Simulation summary

cubic CuIrTiMg in No. 216, Ir-193 Moessbauer spectrometry
functional: r²SCAN
isomer shift at Ir nuclei with respect to a metallic Ir absorber: 1.87 mm/s
ΔE_Q(Ir): 0.00 mm/s

monoclinic IrNiAs6 in No. 12, Ir-193 Moessbauer spectrometry
functional: r²SCAN
isomer shift at Ir nuclei with respect to a metallic Ir absorber: -0.01 mm/s

Y3Mg3Rh2Ir in P-62m, 193Ir Mössbauer spectrum
functional: r²SCAN
isomer shift at Ir nuclei with respect to a metallic Ir absorber: 1.87 mm/s

orthorhombic CuIrRhZr in No. 47, Ir-193 Moessbauer spectrometry
functional: r²SCAN
isomer shift at Ir nuclei with respect to a metallic Ir absorber: 0.68 mm/s

tetragonal Ga2Ir4FeMg in No. 123, Ir-193 Moessbauer spectrometry
functional: r²SCAN
isomer shift at Ir nuclei with respect to a metallic Ir absorber: -0.83 mm/s

tetragonal Zn5Pd4Ir in No. 123, Ir-193 Moessbauer spectrometry
functional: r²SCAN
isomer shift at Ir nuclei with respect to a metallic Ir absorber: -1.25 mm/s

Zr2Co2Ir in Immm, 193Ir Mössbauer spectrum
functional: r²SCAN
isomer shift at Ir nuclei with respect to a metallic Ir absorber: 1.52 mm/s

orthorhombic Pd3IrGe2 in No. 72, Ir-193 Moessbauer spectrometry
functional: r²SCAN
isomer shift at Ir nuclei with respect to a metallic Ir absorber: -0.61 mm/s

orthorhombic In2ZnIr2NiZr3 in No. 38, Ir-193 Moessbauer spectrometry
functional: r²SCAN
isomer shift at Ir nuclei with respect to a metallic Ir absorber: 1.46 mm/s

Sc4FeIr in C2/c, 193Ir Mössbauer spectrum
functional: r²SCAN
isomer shift at Ir nuclei with respect to a metallic Ir absorber: 2.60 mm/s

IrCuZn2 in I4/mmm, 193Ir Mössbauer spectrum
functional: r²SCAN
isomer shift at Ir nuclei with respect to a metallic Ir absorber: -0.41 mm/s

tetragonal Zn2Ir2Co2TaTi in No. 115, Ir-193 Moessbauer spectrometry
functional: r²SCAN
isomer shift at Ir nuclei with respect to a metallic Ir absorber: 1.08 mm/s

tetragonal IrRh2Mn in No. 123, Ir-193 Moessbauer spectrometry
functional: r²SCAN
isomer shift at Ir nuclei with respect to a metallic Ir absorber: 0.80 mm/s

hexagonal Pt2IrMg3La3 in No. 189, Ir-193 Moessbauer spectrometry
functional: r²SCAN
isomer shift at Ir nuclei with respect to a metallic Ir absorber: 1.58 mm/s

orthorhombic IrCa3Ge3 in No. 63, Ir-193 Moessbauer spectrometry
functional: r²SCAN
isomer shift at Ir nuclei with respect to a metallic Ir absorber: -0.04 mm/s

tetragonal AlZnIr2Mn2Ti2 in No. 115, Ir-193 Moessbauer spectrometry
functional: r²SCAN
isomer shift at Ir nuclei with respect to a metallic Ir absorber: 0.98 mm/s